crystal & symmetry & case & method & remark & result \\
\hline
V_O near the SiO2/Al0.25Ga0.75N interface on the polar faces of Al0.25Ga0.75N & - & d = 1.4 Å into a-SiO2 from the metal-polar (0001) Al0.25Ga0.75N interface (#1), site coordinated by 1 Ga and 2 Si & hybrid DFT (HSE06) & one site in one model; includes a wider rearrangement of the stack; not converged with the cell's size; this method missed its lab check & E(+2/0) − EV, with EV of Al0.25Ga0.75N 2.82 eV; Ec − E(+2/0), Al0.25Ga0.75N 0.90 eV; Et − Ev (+2/0), a-SiO2 3.82 eV; depth of the (+2/0) defect level below the conduction band edge of amorphous SiO2 3.65 eV; E(0/-2) − EV, with EV of Al0.25Ga0.75N 3.35 eV; Ec − E(0/-2), Al0.25Ga0.75N 0.37 eV \\
(10-10) face of AlN whose topmost Al atoms each carry one NH2 and whose topmost N atoms each carry one H & - & band of the symmetric Hf-N stretch of NH2 bonded to Hf (one mode per cell) at the reacting site before the step N-H* + N-Hf(NH2)3* → (N)2Hf(NH2)2* + NH3 (earlier: HfCl4 binds at N-H and loses Cl as HCl, then NH3 replaces the grafted group's Cl with NH2, releasing HCl (three times)), simulation cell of 0.9 nm² & rev-vdW-DF2 & - & average length of the stretching bonds 2.070 Å \\
Co & P63/mmc & in tension along [10-10], other stresses relaxed & DFT-PBEsol & not checked against measurements; approximate; only a few wavevectors were tested & true stress at the onset of the first instability (elastic) 24.1 GPa; critical engineering tensile strain εc for the first lattice instability 10.4 % \\
an O vacancy near the interface of amorphous Al2O3 on amorphous SiO2 & - & 0.9 Å into the amorphous SiO2 from interface 1, total charge 0, reaction: Si-Si + HF → Si-F + H-Si & r2SCAN+rVV10 + transition-state theory with a kT/h prefactor & one path at one site in one model; not checked against measurements & log10 of the ZPE-corrected forward rate constant in s⁻¹ at 125 °C -8.2; log10 of the ZPE-corrected forward rate constant in s⁻¹ at 400 °C 0.7; log10 of the ZPE-corrected reverse rate constant in s⁻¹ at 125 °C -9.2; log10 of the ZPE-corrected reverse rate constant in s⁻¹ at 400 °C 0.1 \\
amorphous Si2N2O with 1.7 NH2, 3.4 OH and 3.4 NH per nm² & - & etch step (*N)(*O)2Si(NH2) + HF(g) → (*N)(*O)SiF(NH2) + *OH (HF breaking the Si-O back bond), at the Si that starts bonded to O at 1.63, O at 1.64, N at 1.71 and N at 1.72 Å, whose 1.63 Å bond breaks, 1.18 nm² cell & rev-vdW-DF2//r2SCAN+rVV10 & not checked against measurements; its edge-sharing tetrahedra may be unusually reactive; one patch of a glass that a learned potential made; one site of one small amorphous model; the surface is metastable, as it has a lower form & reaction energy ΔEr (product relative to isolated reactants) -0.27 eV \\
a-HfO2 with an areal fluorine density of 6.7×10¹⁴ cm⁻² & - & ligand transfer F* + SiCl(CH3)3 → Cl* + SiF(CH3)3, which hands Cl to a top Hf atom (originally bonded to 5 F and 1 O), cell area 1.19 nm² & HSE06-D3(BJ)//r2SCAN+rVV10 & not checked against measurements; one patch of a glass that a learned potential made; the surface is metastable, as it has a lower form & reactant adsorption energy before reaction (negative means binding) -0.98 eV; overall reaction energy, separated reactants to separated products -0.16 eV; energy of the adsorbed products relative to the separated reactants, before desorption -0.84 eV; energy of the desorbed gaseous product relative to its adsorbed state 0.68 eV \\
an isolated pair of neutral Re and Ir atoms & - & lowest electronic state found, relative to the separate atoms & scalar-relativistic PBE0 & not checked against measurements & interaction energy at a separation of 0.45 Å 7590.3 eV; interaction energy at a separation of 0.5 Å 5330.1 eV; interaction energy at a separation of 0.6 Å 2693.7 eV; interaction energy at a separation of 0.7 Å 1471.5 eV; interaction energy at a separation of 0.8 Å 839.0 eV; interaction energy at a separation of 0.9 Å 490.9 eV \\
wurtzite ZnO doped with Ce (4.17% of cation sites), charge-compensated by cation vacancies (4.17% of cation sites) & - & fully relaxed Zn44Ce2O48 supercell, one special quasi-random structure & r2SCAN+rVV10 & - & volume per cation 23.43 Å^3; ratio of lattice constants c/a 1.626; mean wurtzite u value 0.3729 \\
SiH3Cl* scission to SiH2Cl* + H* on Si-terminated IrSi (011) (axis convention b < a < c) precovered by 5.1 F nm⁻² & - & A = 1.57 nm² & harmonic transition-state theory on optB88-vdW//rev-vdW-DF2 & the same calculation in rev-vdW-DF2 missed its lab check on clean surfaces' barriers; any barrier to entering the layer is left out & log10 of the probability of reaction per impinging gas molecule at 300 °C, provided the layer does not block it -0.1 \\
(0001)-oriented wurtzite AlN between shorted (111)-oriented platinum electrodes & - & 8 cation planes thick, fcc Pt strained to fit the film, abrupt single-domain model, with 1/3 N removed and 1/3 O added for each outermost cation at its top interface, polarized toward the top interface, planes counted from the interface that the polarization points away from & r2SCAN+rVV10 & not checked against measurements; an electrode reconstructed & LDOS at EF (cation plane 7) 0.0023 per eV per cation; LDOS at EF (cation plane 8) 0.012 per eV per cation \\
GaAlAs2 (P-4m2) with Be on 12.5% of the Al sites (1.4×10²¹ cm⁻³) & - & ordered alloy, periodic array of neutral dopants, at the undoped r2SCAN lattice, no spin-orbit coupling & DFT (r2SCAN) & the same calculation in HSE06 missed its lab check & theoretical Eg(doped) − Eg(undoped), taken between host-like band edges -0.059 eV \\
borophosphosilicate glass with three B and two P to 14 Si (modelled as Si28B6P4O75) & - & reaction B-O + HBr → B-Br + H-O of one molecule with one B-O bond, at one 1.38 Å bond picked for a low transition state, with the attacked B bonded to 3 O, and the leaving O to 1 B and 1 Si at an angle of 127° to the bond, with the molecule beside it, before it reacts & r2SCAN+rVV10 & the glass is a bond-switching model & attacked-B Bader charge 2.41 e; Bader charge on the leaving O atom -1.63 e; Bader charge q of the Br from the incoming molecule -0.32 e; Bader charge of the transferred hydrogen 0.30 e \\
amorphous HfF4 & - & ligand transfer F* + Zn(CH3)2 → CH3* + ZnF(CH3), which hands CH3 to a top Hf atom (originally bonded to 6 F), 1.39 nm² cell & r2SCAN+rVV10 & one site of one small amorphous model & d_C-Hf (new bond, product) 2.17 Å \\
gas-phase dissociation LaCl2(OSiMe3) → LaCl2 + OSiMe3 & - & - & ωB97M-V//ωB97X-D3(BJ) & not checked against measurements & bond strength (BDE, 0 K) 5.82 eV \\
gaseous RuI3 & - & name: ruthenium triiodide & G0W0@ωB97X-D3(BJ)//ωB97X-D3(BJ) & not checked against measurements & binding energy of occupied level 19, counted from the highest, with levels of like energy grouped 12.4 eV; binding energy of occupied level 20, counted from the highest, with levels of like energy grouped 12.9 eV; binding energy of occupied level 21, counted from the highest, with levels of like energy grouped 13.2 eV; binding energy of occupied level 22, counted from the highest, with levels of like energy grouped 21.0 eV; binding energy of occupied level 23, counted from the highest, with levels of like energy grouped 21.3 eV; binding energy of occupied level 24, counted from the highest, with levels of like energy grouped 21.5 eV \\
CuAl2 & I4/mcm & Si-O pair (Si on Cu's site and interstitial O), θ phase structure, 96-site supercell, 5.62 Å apart, sharing no host neighbours, O beside 4 Al & RPBE on rescaled r2SCAN geometries & not checked against measurements; the lone Si has another site of nearly the same energy & pair binding energy (positive when binding is favorable) -0.041 eV \\